AlN (wurtzite), Mg content 16.7% and Zr content 16.7% of cation sites, (0001) layer under equibiaxial strain of +1%, one Al₃₂Mg₈Zr₈N₄₈ special quasi-random cell, domain-wall-free polarity inversion through the h-BN-like layered structure | r²SCAN+rVV10 (remark: not checked against measurements) | ΔE_sw (switching barrier): 194.9 meV per formula unit | energy offset of the reversed-polarization state from the starting state, without dopant migration: -6.1 meV per formula unit | spontaneous polarization P_s (half the switched charge along c): 108.5 μC/cm2
Hf₀.₅Zr₀.₅O₂ (polar orthorhombic, No. 29) doped with Sr and Ta on 6.25% and 12.5% of the cation sites respectively, stress-free, single Hf₁₃Zr₁₃Ta₄Sr₂O₆₄ special quasirandom structure, lowest-barrier path found without constraints for polarization reversal in 32 formula units | DFT-r2SCAN (remark: not checked against measurements) | ΔE_sw (switching barrier): 22.8 meV per formula unit
wurtzite AlN alloyed with Y at 33.3% of the cation sites, (0001)-oriented film at +3% biaxial strain, single Al₃₂Y₁₆N₄₈ special quasirandom structure, lowest unconstrained polarization-switching path found for 48 formula units | DFT (LDA) (remark: not checked against measurements) | ΔE_sw (switching barrier): 30.9 meV per formula unit
wurtzite GaN with Ca on 8.33% of the cation sites and Si on 8.33% of the cation sites, (0001) film at -2% biaxial strain, one quasi-random Ga40Ca4Si4N48 cell, lowest unconstrained path found for polarization reversal in 48 formula units | HSE06 on r²SCAN+rVV10 geometries (remark: not checked against measurements) | ΔE_sw (switching barrier): 96.0 meV per formula unit
Hf-doped wurtzite ZnO with Hf on 2.08% of cation sites and charge-compensating vacancies on 2.08% of cation sites, stress-free, single Zn₄₆HfO₄₈ special quasirandom structure, lowest-barrier path found without constraints for polarization reversal in 48 formula units | DFT-r2SCAN (remark: not checked against measurements) | ΔE_sw (switching barrier): 52.0 meV per formula unit
ZrO₂ (polar orthorhombic, No. 29) doped with Ca and W on 3.12% and 3.12% of the cation sites respectively, zero pressure, single Zr₃₀CaWO₆₄ SQS realization, uniform (no nucleation or domain walls) switching through the tetragonal phase | r²SCAN+rVV10 (remark: not checked against measurements) | ΔE_sw (switching barrier): 34.7 meV per formula unit | energy offset of the reversed-polarization state from the starting state, without dopant migration: -3.8 meV per formula unit | spontaneous polarization P_s (half the switched charge along c): 52.9 μC/cm2
polar orthorhombic ZrO₂ (space group 29) with a cation-site Ce fraction of 12.5%, film orientation (001), biaxial strain 0%, one Zr₂₈Ce₄O₆₄ SQS, switching path: uniform, polar ↔ spacer layer swap | r²SCAN+rVV10 (remark: not checked against measurements) | ΔE_sw (switching barrier): 25.8 meV per formula unit | energy offset of the reversed-polarization state from the starting state, without dopant migration: 5.2 meV per formula unit | spontaneous polarization P_s (half the switched charge along c): 47.4 μC/cm2
polar o-phase Hf₀.₅Zr₀.₅O₂ (Pca21, No. 29) with anion-site fractions of 1.56% N and 1.56% F, zero stress, one Hf₁₆Zr₁₆O₆₂NF SQS supercell, coherent switching, oxygen moving across the cation planes, Pbcm pathway | HSE06 on r²SCAN+rVV10 geometries (remark: not checked against measurements) | ΔE_sw (switching barrier): 176.7 meV per formula unit
GaN (wurtzite), Mg content 8.33% and Zr content 8.33% of cation sites, (0001) layer under equibiaxial strain of 0%, one Ga₄₀Mg₄Zr₄N₄₈ special quasi-random cell, domain-wall-free polarity inversion through the h-BN-like layered structure | r²SCAN+rVV10 (remark: not checked against measurements) | ΔE_sw (switching barrier): 434.2 meV per formula unit | energy offset of the reversed-polarization state from the starting state, without dopant migration: 3.0 meV per formula unit | spontaneous polarization P_s (half the switched charge along c): 126.0 μC/cm2
polar orthorhombic (Pca21) Hf0.5Zr0.5O2 with Ba on 3.12% of the cation sites and compensating vacancies on 1.56% of the O sites, (111) film at -2% biaxial strain, one quasi-random Zr16Hf15BaO63 cell, lowest unconstrained path found for polarization reversal in 32 formula units | HSE06 on r²SCAN+rVV10 geometries (remark: not checked against measurements) | ΔE_sw (switching barrier): 29.2 meV per formula unit
wurtzite Al0.75Sc0.25N with Ca on 8.33% of the cation sites and Ti on 8.33% of the cation sites, stress-free, one quasi-random Al28Sc12Ti4Ca4N48 cell, lowest unconstrained path found for polarization reversal in 48 formula units | DFT-PBEsol (remark: not checked against measurements) | ΔE_sw (switching barrier): 53.5 meV per formula unit
AlN (wurtzite), Ca content 16.7% and Ge content 16.7% of cation sites, stress-free, single Al₃₂Ca₈Ge₈N₄₈ special quasirandom structure, lowest-barrier path found without constraints for polarization reversal in 48 formula units | r²SCAN+rVV10 (remark: not checked against measurements) | ΔE_sw (switching barrier): 59.9 meV per formula unit
GaN (wurtzite), Mg content 4.17% and Ge content 4.17% of cation sites, stress-free, single Ga₄₄Mg₂Ge₂N₄₈ special quasirandom structure, lowest-barrier path found without constraints for polarization reversal in 48 formula units | r²SCAN+rVV10 (remark: not checked against measurements) | ΔE_sw (switching barrier): 116.5 meV per formula unit
polar orthorhombic (Pca21) HfO2 with N on 1.56% of the anion sites and F on 1.56% of the anion sites, stress-free, Hf32O62NF cell, lowest unconstrained path found for polarization reversal in 32 formula units | HSE06 on r²SCAN+rVV10 geometries (remark: not checked against measurements) | ΔE_sw (switching barrier): 68.7 meV per formula unit
wurtzite-type AlN doped with calcium on 2.08% of the cation sites and oxygen on 2.08% of the anion sites, stress-free, single Al₄₇CaN₄₇O special quasirandom structure, lowest-barrier path found without constraints for polarization reversal in 48 formula units | DFT-r2SCAN (remark: not checked against measurements) | ΔE_sw (switching barrier): 82.8 meV per formula unit
wurtzite ZnO alloyed with Mn at 25% of the cation sites, stress-free, single Zn₃₆Mn₁₂O₄₈ special quasirandom structure, lowest-barrier path found without constraints for polarization reversal in 48 formula units | DFT-r2SCAN (remark: not checked against measurements; an electronic state is unsure; a structure has almost no gap, so the k-mesh may be too coarse) | ΔE_sw (switching barrier): 58.0 meV per formula unit
Si-doped wurtzite AlN with Si on 6.25% of cation sites and charge-compensating vacancies on 2.08% of cation sites, (0001) layer under equibiaxial strain of +3%, one Al₄₄Si₃N₄₈ special quasi-random cell, domain-wall-free polarity inversion through the h-BN-like layered structure | DFT (LDA) (remark: not checked against measurements) | ΔE_sw (switching barrier): 174.6 meV per formula unit | energy offset of the reversed-polarization state from the starting state, without dopant migration: -0.3 meV per formula unit | spontaneous polarization P_s (half the switched charge along c): 122.5 μC/cm2
Sc- and Cl-doped o-ZrO₂ (Pca2₁), Sc on 6.25% of cation sites and Cl on 3.12% of anion sites, zero pressure, single Zr₃₀Sc₂O₆₂Cl₂ SQS realization, uniform (no nucleation or domain walls) switching through the tetragonal phase | DFT-PBEsol (remark: not checked against measurements) | ΔE_sw (switching barrier): 59.6 meV per formula unit | energy offset of the reversed-polarization state from the starting state, without dopant migration: 18.2 meV per formula unit | spontaneous polarization P_s (half the switched charge along c): 52.1 μC/cm2
wurtzite AlN with In on 12.5% of the cation sites and Gd on 12.5% of the cation sites, stress-free, one quasi-random Al36In6Gd6N48 cell, uniform polarization reversal through the layered hexagonal structure | DFT-PBEsol (remark: not checked against measurements) | ΔE_sw (switching barrier): 233.3 meV per formula unit | energy offset of the reversed-polarization state from the starting state, without dopant migration: 1.3 meV per formula unit | spontaneous polarization P_s (half the switched charge along c): 121.0 μC/cm2
Ca-doped, O-deficient Pca2_1 ZrO₂ with Ca on 3.12% of cation sites and O vacancies on 1.56% (charge-compensating) plus 3.12% (uncompensated) of the O sites, stress-free, single Zr₃₁CaO₆₁ special quasirandom structure, lowest-barrier path found without constraints for polarization reversal in 32 formula units | DFT-PBEsol (remark: not checked against measurements; may be too high; a path that begins at a vacancy wasn't tried) | ΔE_sw (switching barrier): 28.0 meV per formula unit
AlN (wurtzite), Li content 12.5% and Hf content 25% of cation sites, stress-free, single Al₃₀Hf₁₂Li₆N₄₈ special quasirandom structure, lowest-barrier path found without constraints for polarization reversal in 48 formula units | DFT-PBEsol (remark: not checked against measurements) | ΔE_sw (switching barrier): 18.5 meV per formula unit
La- and F-doped o-ZrO₂ (Pca2₁), La on 6.25% of cation sites and F on 3.12% of anion sites, zero external stress, one special quasi-random Zr₃₀La₂O₆₂F₂ cell, domain-wall-free switching with interchange of the spacer and polar layers | r²SCAN+rVV10 (remark: not checked against measurements) | ΔE_sw (switching barrier): 48.0 meV per formula unit | energy offset of the reversed-polarization state from the starting state, without dopant migration: 30.7 meV per formula unit | spontaneous polarization P_s (half the switched charge along c): 48.1 μC/cm2
wurtzite polymorph of Zn₀.₆₇Mg₀.₃₃O with S substituting for 2.08 of every 100 anions, 0 GPa, one Zn₃₂Mg₁₆O₄₇S quasirandom supercell, spatially uniform +P to −P switching through P6_3/mmc | DFT-PBEsol (remark: not checked against measurements) | ΔE_sw (switching barrier): 70.7 meV per formula unit | energy offset of the reversed-polarization state from the starting state, without dopant migration: 8.2 meV per formula unit | spontaneous polarization P_s (half the switched charge along c): 81.3 μC/cm2
wurtzite AlN with Y on 8.33% of the cation sites, (0001) film at +1% biaxial strain, one quasi-random Al44Y4N48 cell, uniform polarization reversal through the layered hexagonal structure | DFT-r2SCAN (remark: not checked against measurements) | ΔE_sw (switching barrier): 342.5 meV per formula unit | energy offset of the reversed-polarization state from the starting state, without dopant migration: 0.6 meV per formula unit
GaN (wurtzite), Mg content 25% and Mo content 8.33% of cation sites, 0 GPa, one Ga₃₂Mg₁₂Mo₄N₄₈ quasirandom supercell, spatially uniform +P to −P switching through P6_3/mmc | DFT-r2SCAN (remark: not checked against measurements; an electronic state is unsure; a structure has almost no gap, so the k-mesh may be too coarse) | ΔE_sw (switching barrier): 265.2 meV per formula unit | energy offset of the reversed-polarization state from the starting state, without dopant migration: 18.1 meV per formula unit
Pca2₁ HfO₂:C (1.56% anion-site substitution, 1.56% of O sites vacant for charge compensation), mechanically free Hf₃₂CO₆₂ cell, single-domain switching by way of Pbcm, oxygen traversing the cation layers | r²SCAN+rVV10 (remark: not checked against measurements) | ΔE_sw (switching barrier): 189.6 meV per formula unit | energy offset of the reversed-polarization state from the starting state, without dopant migration: 0.1 meV per formula unit | spontaneous polarization P_s (half the switched charge along c): 74.1 μC/cm2
vacancy-compensated Gd-doped Pca2₁ HfO₂, Gd on 6.25% of cation sites and vacancies on 1.56% of O sites, (001) film with ε_xx = ε_yy = +3% in the film plane, one Hf₃₀Gd₂O₆₃ SQS supercell, homogeneous reversal via space group Pbcm, O atoms traversing the cation planes | HSE06 on r²SCAN+rVV10 geometries (remark: not checked against measurements) | ΔE_sw (switching barrier): 207.8 meV per formula unit
polar orthorhombic (Pca21) ZrO2 with In on 6.25% of the cation sites and compensating vacancies on 1.56% of the O sites, (001) film at 0% biaxial strain, one quasi-random Zr30In2O63 cell, uniform polarization reversal with oxygen crossing the cation planes, through Pbcm | HSE06 on r²SCAN+rVV10 geometries (remark: not checked against measurements) | ΔE_sw (switching barrier): 176.0 meV per formula unit
wurtzite AlN with Mg on 8.33% of the cation sites and Ge on 8.33% of the cation sites, stress-free, one quasi-random Al40Mg4Ge4N48 cell, uniform polarization reversal through the layered hexagonal structure | DFT-PBEsol (remark: not checked against measurements) | ΔE_sw (switching barrier): 196.7 meV per formula unit | energy offset of the reversed-polarization state from the starting state, without dopant migration: 2.2 meV per formula unit | spontaneous polarization P_s (half the switched charge along c): 133.0 μC/cm2
vacancy-compensated Sc-doped Pca2₁ ZrO₂, Sc on 12.5% of cation sites and vacancies on 3.12% of O sites, (001) film with ε_xx = ε_yy = 0% in the film plane, one Zr₂₈Sc₄O₆₂ SQS supercell, homogeneous reversal via space group Pbcm, O atoms traversing the cation planes | DFT-r2SCAN (remark: not checked against measurements) | ΔE_sw (switching barrier): 174.8 meV per formula unit | energy offset of the reversed-polarization state from the starting state, without dopant migration: 12.4 meV per formula unit | spontaneous polarization P_s (half the switched charge along c): 74.5 μC/cm2
Pca2₁ ZrO₂:C (1.56% anion-site substitution, 1.56% of O sites vacant for charge compensation), zero stress, Zr₃₂CO₆₂ supercell, lowest-energy unconstrained polarization switching path found for 32 formula units | HSE06 on r²SCAN+rVV10 geometries (remark: not checked against measurements; its saddle is one of uniform reversal) | ΔE_sw (switching barrier): 16.9 meV per formula unit
ZrO₂ (polar orthorhombic, No. 29) doped with Ba and Ta on 6.25% and 12.5% of the cation sites respectively, zero pressure, single Zr₂₆Ta₄Ba₂O₆₄ SQS realization, uniform (no nucleation or domain walls) switching through the tetragonal phase | DFT-PBEsol (remark: not checked against measurements) | ΔE_sw (switching barrier): 29.0 meV per formula unit | energy offset of the reversed-polarization state from the starting state, without dopant migration: -13.5 meV per formula unit | spontaneous polarization P_s (half the switched charge along c): 53.4 μC/cm2